{"formula": "Ni2Mo(10-11) slab", "sg": "P6/mmm", "case": "10.2 Å film", "xc": "EAM (force field)", "surface energy [J/m²]": 1.81}